Computed values

According to HSE06 on r²SCAN geometries, an O atom (bonded to 2 Ga and 1 Zn; 2.84 Å from the defect) at an O vacancy holding two H (charge +2; as one H on metal and a hydroxyl; the missing O was bonded to 2 In, 1 Ga and 1 Zn; nearest metals Ga at 1.9 Å, In at 2.2 Å, In at 2.6 Å, Zn at 2.6 Å and Zn at 3.5 Å) in a-InGaZnO4 (low density, 4.75 g/cc) (remark: such values missed their lab check; a learned potential made the glass) has a quadrupole coupling C_Q of ¹⁷O of 5.16 MHz.